Q: What does r2SCAN give for Si: silicon with 3 B, 1 N and 1 H added, and 3 Si removed, in charge state −2, structure f248b6?
A: The E − E_initial is -0.55 eV.